a slab model of the orthorhombic Pbcn ZrO2 (101) surface (free-standing, 3 cation layers) (bare slab, Miller indices for a 5.0 × 5.6 × 5.2 Å cell) was studied in one-shot HSE06 on r2SCAN+rVV10 orbitals and geometries (remark: not checked against measurements; the Pbcn crystal isn't quite a minimum; the film left that phase as it relaxed, and what it became depends on the search), where its surface excess energy per unit area relative to the parent crystal, averaged over both sides equals 1.134 J/m² and its excess energy over the monoclinic bulk crystal (space group P21/c) equals 1065.3 meV per cation.

Within r2SCAN+rVV10, a vacuum-separated Hf0.5Zr0.5O2 (011) slab containing 8 cation planes and constructed from the non-centrosymmetric orthorhombic structure (space group Pca2_1) (polar c axis, layer-by-layer Hf/Zr ordering, 3 adsorbed H2O per face per 37 Å² surface unit cell) (remark: not checked against measurements; includes the effect of the field from its faces' net charge) is found to have a slab energy in excess of the bulk crystal and free H2O at 0 K, divided by the total area of both surfaces of 0.056 J/m² and a ΔE vs. bulk m-phase (P21/c) and free H2O at 0 K of 55.2 meV per cation.